Task: estimate the r2SCAN+rVV10 result for K2NaGaSb2 (Ibam).
Answer: V/N 31.9 Å³ per atom